First-principles data

cubic MoRuNiAl (F4̄3m) by WC → mean density of states in a window of roughly ±0.2 eV centred on EF 1.257 states/eV per atom, Fermi-surface average of vF 2.055 10⁵ m/s, spin polarization P close to the Fermi level -24.61 %, max. atomic spin moment ms 0.383 μ_B
orthorhombic ordered Cd₀.₂₅Zn₀.₇₅Se₀.₂₅Te₀.₇₅ (Amm2), +1% (010) biaxial strain by r2SCAN (remark: without LO-TO splitting) → highest Γ-point phonon frequency 190 cm-1